- MoWSe2S2 in P-6m2, hexagonal, temperature: 300: r2SCAN+rVV10 lattice thermal conductivity along the most conductive direction at room temperature (BTE, r2SCAN) 87.43 W/m-K, isotope-pure κph at room temperature, averaged over directions (BTE, r2SCAN) 69.49 W/m-K, fractional four-phonon contribution to the inverse lifetime of heat-carrying phonons at room temperature from Boltzmann transport theory at the r2SCAN level 2.8 %, phonon mean-free-path at a normalised accumulated thermal conductivity of 0.5 at room temperature (Peierls–Boltzmann equation, r²SCAN) 220.6 nm, r2SCAN phonon thermal conductivity in the a direction at room temperature from Boltzmann transport theory 87.43 W/m-K, lattice contribution to the thermal conductivity along b at room temperature (Boltzmann transport, r2SCAN meta-GGA) 87.43 W/m-K
- PtZn2O4 in Imma, orthorhombic, temperature: 300: DFT (r2SCAN) lattice thermal conductivity along the most conductive direction at room temperature (BTE, r2SCAN) 27.95 W/m-K, isotope-pure κph at room temperature, averaged over directions (BTE, r2SCAN) 20.62 W/m-K, fractional four-phonon contribution to the inverse lifetime of heat-carrying phonons at room temperature from Boltzmann transport theory at the r2SCAN level 7.0 %, phonon mean-free-path at a normalised accumulated thermal conductivity of 0.5 at room temperature (Peierls–Boltzmann equation, r²SCAN) 159.8 nm, r2SCAN phonon thermal conductivity in the a direction at room temperature from Boltzmann transport theory 15.22 W/m-K, lattice contribution to the thermal conductivity along b at room temperature (Boltzmann transport, r2SCAN meta-GGA) 27.95 W/m-K
- InBiSe in Pnma, orthorhombic, temperature: 300: r2SCAN+rVV10 lattice thermal conductivity along the most conductive direction at room temperature (BTE, r2SCAN) 5.35 W/m-K, isotope-pure κph at room temperature, averaged over directions (BTE, r2SCAN) 3.14 W/m-K, fractional four-phonon contribution to the inverse lifetime of heat-carrying phonons at room temperature from Boltzmann transport theory at the r2SCAN level 10.2 %, phonon mean-free-path at a normalised accumulated thermal conductivity of 0.5 at room temperature (Peierls–Boltzmann equation, r²SCAN) 65.0 nm, r2SCAN phonon thermal conductivity in the a direction at room temperature from Boltzmann transport theory 2.48 W/m-K, lattice contribution to the thermal conductivity along b at room temperature (Boltzmann transport, r2SCAN meta-GGA) 5.35 W/m-K
- Be3SiAs2Po2 in P-4m2, temperature: 300: r2SCAN+rVV10 lattice thermal conductivity along the most conductive direction at room temperature (BTE, r2SCAN) 55.34 W/m-K, isotope-pure κph at room temperature, averaged over directions (BTE, r2SCAN) 44.05 W/m-K, fractional four-phonon contribution to the inverse lifetime of heat-carrying phonons at room temperature from Boltzmann transport theory at the r2SCAN level 12.0 %, phonon mean-free-path at a normalised accumulated thermal conductivity of 0.5 at room temperature (Peierls–Boltzmann equation, r²SCAN) 174.4 nm, r2SCAN phonon thermal conductivity in the a direction at room temperature from Boltzmann transport theory 55.34 W/m-K, lattice contribution to the thermal conductivity along b at room temperature (Boltzmann transport, r2SCAN meta-GGA) 55.34 W/m-K